DFT results

| formula | symmetry | case | method | remark | result |
|---|---|---|---|---|---|
| Ir3Hf2Y2 (10-11) | R-3m | 11.7 Å thick layer | HSE06 | - | calculated band gap Eg 0.00 eV |
| gamma-Ta2Ba4O9 | P63/m | silver on the tantalum site (AgTa), 1-in-4 replacement | r²SCAN | - | a 6.058 angstrom; lattice parameter c 16.54 angstrom; mean dopant-site bond length (CN = 3) 1.962 angstrom; volume change per atom -1.153 % |
| LaSO | Cmce | (110) surface, 10.7 Å film | r²SCAN | - | CBM depth below vacuum 1.60 eV |
| Zn2Ir2LaB | P4/mmm | strontium on the lanthanum site (SrLa), 1-in-4 replacement | LDA | - | N(E) within ~0.4 eV of EF 0.295 states/eV per atom |
| Y5S6 | C2/m | neutral hydrogen interstitial (H_i), 33-site supercell, μ_S at the S-rich limit | PBEsol | - | formation enthalpy 0.26 eV |
| Fe3Si | Fm-3m | molybdenum on the iron site (MoFe) (next to 4 Fe and 4 Si), doped with 4.17% molybdenum | PBEsol+DMFT | - | max. long-lived d moment (PM state) 2.299 Bohr magnetons; largest instantaneous d-shell moment m_inst 2.577 Bohr magnetons |
| HgTeSe2 | C2/m | neutral mercury antisite on the tellurium site (HgTe), 36-atom simulation cell, with respect to the elemental phases | PET-OMat-S+D3(BJ) (machine-learned potential) | - | formation enthalpy 0.07 eV |
| IrBaSbO6 | P312 | neutral oxygen vacancy (VO), supercell size: 27 atoms | BLYP | - | M_tot per cell 4 Bohr magnetons; maximum local spin moment 0.944 Bohr magnetons |
| Y2ScRh3 | - | (010) film, about 14 Å thick ({110} on the underlying cubic axes), with Co for the outermost Rh | r²SCAN | doubtful | N(E) within ~0.2 eV of EF 0.664 states/eV per atom |
| ordered PbSnS0.5Se1.5 | P4mm | - | PET-OMat-S (machine-learned potential) | without LO-TO splitting | highest-frequency Γ mode without LO–TO splitting 180 cm⁻¹ |
| CuTiZr2 | - | thin film exposing the (110) face, with a thickness of about 11 Å | LDA | - | calculated band gap Eg 0.00 eV |
| Ag2Cr3TaS8 | R-3m | - | PBEsol+DMFT | - | max. long-lived d moment (PM state) 3.071 Bohr magnetons; largest instantaneous d-shell moment m_inst 3.302 Bohr magnetons |
| RuCrTa6 (100) | I4/mmm | 4.5 Å thick layer | PBEsol | - | N(E) within ~0.2 eV of EF 1.397 states/eV per atom |
| NbCa5N4F2 | Amm2 | neutral calcium vacancy (VCa) (4-fold site), 36-atom simulation cell, with respect to the elemental phases | PBEsol | - | formation enthalpy 0.88 eV |
| V2TaTiGe2 | P4mm | scandium on the tantalum site (Sc_Ta), 1-in-4 replacement | LDA | - | N(E) within ~0.4 eV of EF 0.546 states/eV per atom |
| Cs2TlAs | P21/m | - | PET-OMat-S (machine-learned potential) | - | bulk modulus K 9 GPa |
| Hf2CoAl8 | P4/mmm | Zr substituting for Hf, 1 in 8 | MACE-MPA-0 (machine-learned potential) | - | substitution energy -0.40 eV |
| rutile GeO2 | - | iridium on the germanium site (IrGe), 1-in-8 replacement | PBEsol | - | M_tot per cell 1 Bohr magnetons; maximum local spin moment 0.484 Bohr magnetons |
| K2HOBr (100) | P21/m | 19.0 Å thick layer | PBEsol | - | CBM depth below vacuum 1.08 eV |
| Al4Cu3Co | P4/mmm | mercury on the aluminum site (HgAl) (next to 6 Al and 8 Cu), 1-in-16 replacement | r²SCAN | - | N(E) within ~0.4 eV of EF 0.200 states/eV per atom; electron spin polarization in an energy window around EF 3.35 %; M_tot per cell 2.669 Bohr magnetons; maximum local spin moment 0.848 Bohr magnetons |
| PdAgZn2 | P4/mmm | - | PET-MAD-S 1.6 (machine-learned potential) | - | softest optical mode frequency at q = 0 (negative if unstable) 86.32 cm⁻¹ |
| Y5Ag | P4/mmm | (110) surface, 10.0 Å film | r²SCAN | - | E_vac − EF 2.82 eV |
| Ni4LaSi | Cmmm | zirconium on the lanthanum site (ZrLa), 1-in-6 replacement | HISS | - | N(E) within ~0.4 eV of EF 0.392 states/eV per atom |
| C14 Cr2Ti (10-10) | P63/mmc | 8.4 Å thick layer | HSE06 | - | N(E) within ~0.2 eV of EF 0.703 states/eV per atom |